{"compound": "phosphorus pentafluoride", "space_group": "P6_3/mmc", "method": "r²SCAN+rVV10", "dE_g/dP [meV/GPa]": 73.8, "theoretical hydrostatic deformation potential of the gap (dE_g/dlnV) [eV]": -1.10, "theoretical hydrostatic deformation potential of the lowest direct gap (dE/d ln V) [eV]": -1.10, "bulk modulus of elasticity [GPa]": 15.0}